With SOGGA, we obtain for In5AlP5Sb (Pmm2, No. 25) an E_f of -0.2 eV per atom.
Calculations on In2Al3N4P (I-4m2, No. 119) with PET-OMAD-S (machine-learned potential) yield an E_f of -0.7 eV per atom.
With DFT-PBEsol, we obtain for Sc4SnAsTe2 (P2/m, No. 10) a Debye temperature (elastic) of 315.7 K.
With r2SCAN+D3(BJ), we obtain for InGaS3 (R3m, No. 160) an E_f of -0.7 eV per atom.